- the gas-phase ligand exchange HfCl4 + Al(N(CH3)2)3 → Hf(N(CH3)2)Cl3 + Al(N(CH3)2)2Cl: PW6B95-D3(BJ)//ωB97X-D3(BJ) (remark: not checked against measurements) enthalpy change from reactants to products at 298 K -18.0 kJ/mol
- B3 AlAs, Cu_i, defect charge +1, conc. 1E20 cm-3, temp. 300 K, relaxation-time approx., w/o free-carrier scattering: r2SCAN + T-matrix and Boltzmann transport (remark: this method missed its lab check on dopants that give free carriers; the defect's scattering is probably a little low) phonon frequency at 50% thermal conductivity accumulation 2.1 THz, phonon mean free path at 50% cumulative thermal conductivity 160 nm
- GeBr4(s), crystal of discrete molecules packed in P21/c, 4 f.u. in the primitive cell: r2SCAN+rVV10//rev-vdW-DF2 (remark: the same calculation in rev-vdW-DF2 missed its lab check on differences between like compounds; melting and decomposition are ignored) base-10 logarithm of the vapor pressure in Pa at -50 °C -0.1, base-10 logarithm of the vapor pressure in Pa at 0 °C 2.4, base-10 logarithm of the vapor pressure in Pa at 25 °C 3.3, base-10 logarithm of the vapor pressure in Pa at 50 °C 4.0, equilibrium sublimation temperature at p = 1 Torr 267 K
- a-InGaZnO (In:Ga:Zn = 3:1:1), O atom (neighbours Ga at 2.05 Å (which has 5 O), Zn at 2.05 Å (4 O), In at 2.11 Å (5 O), In at 2.12 Å (5 O)), quenched sample no. 3, free of defects, convolved with a 1 eV broadening function, energies calibrated on the observed peak of ZnO: r2SCAN with half a core hole (remark: such values missed their lab check; a learned potential made the glass) O K-edge onset energy (σ = 0.25 Mb) 531.91 eV, normalized first moment of the O K-edge XAS spectrum over 528–548 eV 538.75 eV, O K-edge XANES peak energy (peak 1 of 3) 535.0 eV, energy of the 2nd of 3 peaks in the O K-edge XANES 538.6 eV, energy position of peak 3 of 3 in the O K-edge absorption spectrum 544.3 eV
- gaseous Ni(acac), name: (acetylacetonato)nickel: binary-encounter-Bethe (BEB) theory on Hartree-Fock orbitals with an ωB97M-V threshold (remark: not checked against measurements; Hartree-Fock's electronic state may differ from DFT's) electron-impact total ionization cross section (TICS) at 8 eV 0.123 Å², electron-impact total ionization cross section (TICS) at 10 eV 0.564 Å², electron-impact total ionization cross section (TICS) at 12 eV 1.17 Å², electron-impact total ionization cross section (TICS) at 15 eV 2.18 Å², electron-impact total ionization cross section (TICS) at 20 eV 4.83 Å², electron-impact total ionization cross section (TICS) at 30 eV 9.39 Å²
- a-InGaZnO (In:Ga:Zn = 1:1:2), O atom (neighbours Ga at 1.80 Å (which has 3 O), Zn at 1.94 Å (4 O), Zn at 1.96 Å (4 O); 3.21 Å from the defect) at an O vacancy (charge +1; the missing O was bonded to 1 In, 1 Ga and 2 Zn; nearest metals Zn at 1.8 Å, Ga at 1.9 Å, In at 2.2 Å, Zn at 2.4 Å and In at 3.4 Å): r2SCAN meta-GGA (remark: not checked against measurements; a learned potential made the glass; it may ionize in a larger cell; this form is never the stable one in HSE06) ¹⁷O a_iso -27.1 MHz, ¹⁷O HFC tensor principal value of least magnitude -13.7 MHz, principal value of A(¹⁷O) with the second-largest magnitude -13.9 MHz, principal ¹⁷O HFCC (largest in magnitude) -53.8 MHz
- a rearranged form of bare C54-TiSi2(001), 1.57 nm² cell: rev-vdW-DF2//r2SCAN+rVV10 work function 4.58 eV
- copper replacing one tantalum atom 3.3 Å below the nitrogen-terminated (10-11) face of ε-phase TaN: RPBE on rescaled rev-vdW-DF2 geometries (remark: the same calculation in rev-vdW-DF2 missed its lab check on pure metals) E_f(Cu_Ta) with respect to solid Cu and Ta 3.53 eV
- pristine AlN(10-10), O atom (bonded to H and C, and to Al of the surface) of intact adsorbed MeOH, coverage 1.08 × 10¹⁴ cm⁻²: r2SCAN on r2SCAN+rVV10 geometries (remark: at best metastable, as a reacted form is lower) O Bader charge (ground state) -1.31 e, final-state Bader charge of O, including the core-hole charge -0.85 e, adsorbate Bader electron gain in the core-hole state (overstates charge transfer) 0.20
- extra Cu atom in ordinary-density amorphous SiO2 built by bond switching, -1 charge state, Fermi level at the middle of the gap, averaged over supercells using the most stable site in each: r2SCAN meta-GGA (remark: not checked against measurements; the glass is a bond-switching model) solution energy with bulk copper as the reference state 4.28 eV, E_sol vs. isolated Cu atom 0.38 eV
- the reaction Ru(CO)2* → Ru(CO)* + CO* on Ru(0001) precovered with 3.9 N per nm², 1.02 nm² cell: r2SCAN+rVV10//rev-vdW-DF2 (remark: this method puts whole depositions too far uphill; the search may have missed a lower arrangement of the layer) surface reaction energy ΔE, each adsorbate in its own cell 0.23 eV
- bare Si(100) slab with p(2×2) buckled dimer rows, etch step CH3F(g) → CH3 (on 1 Si) + F (on 1 Si) (CH3F breaking its C-F bond), 1.18 nm² slab cell: RPBE//r2SCAN+rVV10 (remark: not checked against measurements) reaction barrier with respect to the adsorbed reactant 0.24 eV, transition state energy with respect to the separated reactants 0.34 eV, backward reaction barrier 3.43 eV, Ea,overall (largest rise from any state to a later one) 0.34 eV